Crystal; System; Theory; Remark; Stable charge state at the CBM of amorphous HfO2 [e]
near-interfacial V_O in an amorphous HfO2/SiO2 bilayer, both layers amorphous; within non-crystalline HfO2, 0.3 Å from interface no. 1; r²SCAN; "one site in one model; shallow levels aren't counted; a lower structure may be missing"; -2